DFT results

Formula	Space group	Method	Result
Ti2Ag5C	P-3m1	DFT-r2SCAN	G-modulus 42 GPa; Young's modulus E 111 GPa
α-cristobalite SiO2	P41212	DFT-r2SCAN	magnetic moment 0.00 μ_B/atom